Calculations on hexagonal silver monochloride (AgCl) [No. 194] with PBEsol (remark: doubtful: it includes the strain energy of another functional's geometry) yield an E_f of -0.39 eV per atom. In experiments on AgCl (Fm-3m), the formation enthalpy is -127 kJ/mol (298 K).
With SCAN, we obtain for trigonal SSe₃Zr₂ [No. 164] (remark: doubtful: it includes the strain energy of another functional's geometry) an E_f of -1.61 eV per atom.
Calculations on rhombohedral Al₃Ti₂ [No. 166] with PBEsol yield an E_f of -0.17 eV per atom.
With PBE, we obtain for LiGaS2 [R-3m] an E_f of -0.90 eV per atom.
With PBE, we obtain for tetragonal Er₂MgNi₂ [No. 127] an E_f of -0.40 eV per atom.
Calculations on orthorhombic RbSSeTi [No. 25] with LDA yield an E_f of -1.07 eV per atom.
With PET-OMAD-S (machine-learned potential), we obtain for orthorhombic Al₂GaNSb₂ [No. 44] an E_f of -0.20 eV per atom.
Calculations on cubic lead(II) titanate [No. 221] (started as Pm-3m) with LDA (remark: doubtful: it includes the strain energy of another functional's geometry) yield an E_f of -2.61 eV per atom. Measurements on PbTiO3 (tetragonal, P4mm) find a formation enthalpy of -1145.2 kJ/mol, or -2.3738 eV/atom (298 K).
With optB88-vdW, we obtain for monoclinic MoS₄Ti [No. 6] an E_f of -1.18 eV per atom.
Calculations on monoclinic PtS₄Sn [No. 10] with LDA (remark: doubtful: it includes the strain energy of another functional's geometry) yield an E_f of -0.57 eV per atom.
With r2SCAN, we obtain for low cristobalite (silicon(IV) oxide) an E_f of -3.05 eV per atom. In experiments on SiO2 (P41212), the formation enthalpy is -909 kJ/mol, or -3.14 eV/atom (α-cristobalite, 298 K).
With AM05, we obtain for rhombohedral Al₂LaO₆Y [No. 155] (remark: doubtful: it includes the strain energy of another functional's geometry) an E_f of -3.36 eV per atom.